Computed values

At the RPBE on r2SCAN geometries level, lithium diffusion via vacancies in Nb4N3 in I4/mmm (replacing niobium, with a niobium-site vacancy as its partner) (remark: not checked against measurements; activation energies built on it missed their lab check) shows a barrier to migration parallel to the (001) plane of 3.29 eV, an upper bound on the barrier to 3D long-range migration, E_m of 4.00 eV and an E_saddle,max (solute hops) − E_min (solute–vacancy pair) of 1.42 eV. At the r2SCAN level, the vacancy-chlorine pair (Va_Cu–Cl_O) in cuprite (Cu2O) (charge state 0) shows a net Bader charge of one oxygen atom located 2.3 Å from the centre of the defect of -1.05 e, an average Bader charge of 3 Cu atoms 2.5 Å from the defect center of 0.50 e, an average Bader charge of 6 Cu atoms 3.2 Å from the defect center of 0.57 e, an average Bader charge of 2 Cu atoms 3.4 Å from the defect center of 0.54 e, an average Bader charge of 2 O atoms 3.4 Å from the defect center of -1.10 e and a net Bader charge of one copper atom located 3.5 Å from the centre of the defect of 0.54 e. At the HSE06 level, the sulfur-gallium pair (S_As–Ga_As) in zinc-blende GaAs in F-43m (charge +1, spin 1, about Cs symmetry, nucleus: Ga with 3 As at 2.43 to 2.47 Å and 1 Ga at 2.52 Å, 2.52 Å from the atom with the most spin, mean of 2 alike) (remark: the ground state is unsure; the isotropic part lacks core polarization) shows a gallium-69 hyperfine parameter along the principal axis of weakest coupling of 103 MHz, an intermediate-magnitude principal value of the ⁶⁹Ga hyperfine tensor of 104 MHz and a gallium-69 hyperfine parameter along the principal axis of strongest coupling of 195 MHz. According to r2SCAN+rVV10, hexafluoroacetylacetone (enol) adsorbed on hydroxylated rutile SnO2(110), with 4.7 terminal OH and 4.7 bridging OH per nm² (coverage 0.78 per nm², intact) has a shortest donor-H-to-acceptor distance in O-H···O hydrogen bonds from the surface of 1.80 angstrom and a largest Δr(O–H) upon adsorption of -0.010 angstrom. According to r2SCAN+rVV10, a Nb atom (in Cl2Nb; bonded to 2 Cl, and to 4 Mo of the surface) of reacted NbCl5 (split into Cl2Nb (on Mo) and 3 × Cl (on Mo)) on bare Mo(110) (coverage 0.89 per nm²) (remark: other products may be lower) has a smallest bonded Nb–Cl distance of 2.40 angstrom, a maximum Nb–Cl bond length of 2.43 angstrom, a shortest adsorbate–surface Nb–Mo distance of 2.56 angstrom, a longest Nb–Mo(surf) bond length of 2.98 angstrom and a height h above the top non-H atom of the adsorbate-free slab of 2.1 angstrom. At the DLPNO-CCSD(T)/CBS//B3LYP-D4 plus ωB97M-V/SMD solvation level, HF2⁻-driven scission of the Si–P bond of Si(OH)3–PH2, a cluster model of P-doped silicon, in aqueous solution (3 additional explicit water molecules, 1 M etchant, associative pathway, not the lowest path found) (remark: this method missed its lab check) shows a maximum Gibbs energy rise from the reactants or any minimum to a later transition state at 25 °C of 50.4 kJ/mol. According to LAK with a full core hole on r2SCAN geometries, an O atom (neighbours In at 2.08 Å (which has 6 O), In at 2.10 Å (5 O), In at 2.14 Å (5 O); 2.88 Å from the defect) at an O vacancy (charge 0; the missing O was bonded to 3 In; nearest metals In at 1.6 Å, In at 2.0 Å, In at 2.3 Å, In at 3.6 Å and In at 3.6 Å) in In-Zn-O in the amorphous phase (In:Zn at. ratio 2:1) (remark: such values missed their lab check; a learned potential made the glass; it may ionize in a larger cell) has an O K-edge absorption onset shift relative to the same atom without the defect of -0.15 eV and a centre-of-gravity shift of the O K-edge absorption spectrum with respect to the same atom in the defect-free cell of -0.09 eV. According to rev-vdW-DF2 with spin-orbit coupling, a Janus MoSSe homobilayer with atomic sequence Se-Mo-S-S-Mo-Se and stacking sequence AbA BcB from bottom to top (biaxial strain of +2%, stacking sequence read from the bottom up, capital letters denote anions) (remark: not checked against measurements) has an energy separation of the two uppermost valence bands at the K point of 84 meV and an avg. ESP at upper-layer atoms minus avg. ESP at lower-layer atoms of -79.5 mV. At the TASK level, an O vacancy with 2 N in place of 2 O beside it near the interface of Al2O3 on GaN(0001) (a-Al2O3/GaN(0001) Ga-face, interface 1, 0.8 Å into the a-Al2O3) (remark: one site in one model; one charge is only metastable; the defect moves or rebonds away from this site; includes a wider rearrangement of the stack; its depth differs with its charge; the same calculation in HSE06 missed its lab check) shows a trap energy E_T − E_V for the 0/-1 transition, with respect to the GaN valence band of 5.39 eV and a trap energy E_T − E_V for the 0/-2 transition, with respect to the GaN valence band of 3.68 eV. According to HSE06, the complex formed by silicon-site vanadium and silicon-site beryllium in 4H-SiC (4H polytype, 0 charge state, spin-1/2, Si_h and Si_k sites, roughly C1 symmetry) has a sum of Be atomic spin populations of 0.06 electrons, a sum of C atomic spin populations of 0.89 electrons, a sum of Si atomic spin populations of 0.04 electrons and a sum of V atomic spin populations of 0.01 electrons. At the ωB97M-V//ωB97X-D3(BJ) level, the gas-phase dissociative ionization e⁻ + CoCp(CO)(OH2) → CoCp(CO) + H2O⁺ + 2 e⁻ (remark: not checked against measurements; a ground state's spin is unsure) shows a thermochemical threshold at 0 K of 12.79 eV. At the DD-r2SCAN level, the carbon-aluminum pair (C_N–Al_Si) in beta-Si3N4 (lowest formation energy configuration for each q) (remark: the pair may not be bound; not checked against measurements) shows a relaxation volume (charge state -1, electron reservoir at the VBM) of 8.4 Å3 and a V_rel (q = -1, E_F = CBM) of 6.1 Å3. At the PBEsol on HSE06 geometries level, the silicon-nitrogen pair (Si_Hf–N_O) in HfZrO4 in Pc (polar orthorhombic phase, Hf and Zr in alternate (001) planes, charge +2, spin 1/2, on the O site with 2 Hf and 2 Zr at a mean 2.19 Å, about C1 symmetry, nucleus: O with 1 Hf at 2.05 Å and 2 Zr at 2.05 to 2.13 Å, 2.87 Å from the atom with the most spin) shows a ¹⁷O hyperfine coupling (A_xx + A_yy + A_zz)/3 of -3.33 MHz, an anisotropic ¹⁷O hyperfine coupling constant b (A∥ = a + 2b) of -1.43 MHz, an electric quadrupole interaction constant eQV_zz/h of O-17 of 1.20 MHz and a net unpaired spin inside the atomic Voronoi polyhedron of 0.008 electrons. According to r2SCAN with semicore states, an In atom (bonded to 6 O at 2.09 to 2.47 Å) in a-InGaZnO4 (cooling rate 3 K/ps) (defect-free quenched configuration #6) (remark: such values missed their lab check, which had only other elements; a learned potential made the glass) has a ¹¹⁵In quadrupolar coupling constant C_Q of -152 MHz. At the harmonic transition-state theory on optB88-vdW//rev-vdW-DF2 level, the reaction Zr(CH3O)(MeCp)2(CH3)* → Zr(CH3O)(MeCp)(CH3)* + (MeCp)* on Al-terminated D023-ZrAl3(110) (remark: the same calculation in rev-vdW-DF2 missed its lab check on barriers; the saddle is mainly another motion than the bond's breaking) shows a log10 of the forward rate constant in s⁻¹ at 200 °C of 4.2, a log10 of the forward rate constant in s⁻¹ at 300 °C of 5.8, a log10 of the forward rate constant in s⁻¹ at 400 °C of 6.9, a log10 of the reverse rate coefficient in s⁻¹ per surface site at 300 °C, for unit coverages of the reacting species of -0.7 and a reactive sticking coefficient at 300 °C (log10) of -2.0. At the r2SCAN level, the hydrogen-nitrogen pair (H_i–N_O) in tetragonal SnO (charge 0, C1 but nearly Cs symmetry, local vibrational mode: the 4th highest of 4, mainly a stretch of Sn-N) (remark: may lie within the host's longitudinal optical band) shows a mode kinetic energy fraction on the defect N of 0.37, a kinetic energy fraction of the mode localized on an O atom near the defect of 0.08 and an angle of the mode eigenvector to the crystallographic c axis at the defect's nitrogen atom of 57 degrees. At the r2SCAN on r2SCAN+rVV10 geometries level, a surface O atom (bonded to Ta, and to Ti of the adsorbate; 1.0 Å below the adsorbate-free surface's top heavy atom) beside the adsorbed product of the step O-H* + O-Ti(NMe2)3* → (O)2Ti(NMe2)2* + HNMe2 (earlier: Ti(NMe2)4 binds at O-H and loses NMe2 as HNMe2) on amorphous Ta2O5 with 4.7 OH groups/nm² (areal coverage of 0.79 per square nanometer) (remark: one small patch, and a learned potential made the glass; the surface is metastable, as it has a lower form; the product may have lower forms) shows a Bader effective charge of oxygen in the ground state of -1.12 e and a Bader charge on O in the core-hole state, including the charge of the hole of -0.71 e. At the CCSD(T)//ωB97X-D3(BJ) level, the gas-phase dissociative electron attachment e⁻ + Co(MeCp)H → Co(MeCp)⁻ + H (remark: not checked against measurements) shows a thermochemical threshold at 0 K of 2.17 eV. According to PBEsol, RuO2 in P42/mnm (rutile structure, uniaxial tensile stress along [100]) (remark: past the first instability in r2SCAN) has a tensile Cauchy stress σ at a strain of 30% of 46.4 GPa, a tensile Cauchy stress σ at a strain of 31.2% of 45.7 GPa and a tensile Cauchy stress σ at a strain of 32.5% of 44.4 GPa. According to PBEsol on r2SCAN+rVV10 geometries, a shorted capacitor of polar (Pca21) Hf0.5Zr0.5O2 (111) between Ir(111) electrodes (6 cation planes thick, ordered alloy, fcc Ir strained to fit the film, abrupt single-domain model, polarization counted from cubic fluorite, with 1/2 O added for each outermost cation at its top interface, polarized toward the top interface) (remark: not checked against measurements) has a top-interface CBO shift from the stoichiometric-interface value of 0.31 eV. According to r2SCAN molecular dynamics, one impact of a neutral 25 eV Xe atom on amorphous SiO2 with 4.1 Si-CH3 per nm² (incident along the normal, on a line that passes 0.98 Å from H 1.2 Å above the top and 1.54 Å from H 1.4 Å above the top, slab at 0 K, at the moment of the greatest force on the projectile) (remark: one trajectory, not a mean; a learned potential made the glass) has a projectile force F_proj of 9.3 eV/Å, a separation between the projectile and its nearest H neighbour of 2.07 angstrom and a depth of the projectile relative to the highest host atom (positive below, negative above) of -1.84 angstrom. According to r2SCAN+rVV10, C2H4 on clean GaN(10-10) (undissociated, 1.01 molecules/nm²) has a surface deformation energy of 0.84 eV, an adsorbate preparation energy of 2.30 eV, an interaction energy between the deformed adsorbate and the deformed surface of -4.90 eV, a nonlocal dispersion contribution to the adsorption energy of -0.22 eV, a zero-point energy change upon adsorption (ΔZPE) of 0.11 eV and a highest-frequency harmonic mode of the adsorbate of 3108 cm-1. At the HSE06 level, a Ga atom (bonded to 1 H at 1.75 Å and 3 O at 1.79 to 1.83 Å; bonded to the added H; 0.5 Å into the β-Ga2O3 from the interface) at an O vacancy with added 2 H (charge +2; 2.4 Å into the β-Ga2O3 from the interface) in a stack of amorphous Al2O3 on β-Ga2O3(-201) (remark: one small model of the interface; the glass has partly ordered) shows an IAO atomic charge of gallium in the electronic ground state of 1.07 e. At the PBEsol on HSE06 geometries level, the germanium–vacancy pair (Va_C–Ge_C) in diamond (C) (charge -1, spin 1/2, about C2h symmetry, nucleus: C with 3 C at 1.50 to 1.53 Å and 1 Ge at 2.02 Å, with the most spin, mean of 4 alike) (remark: not a gapped ground state in this method) shows a ¹³C Fermi contact term a of 57.4 MHz, a ¹³C anisotropic hyperfine parameter b (A∥ = a + 2b) of 17.4 MHz and a net unpaired spin inside the atomic Voronoi polyhedron of 0.152 electrons.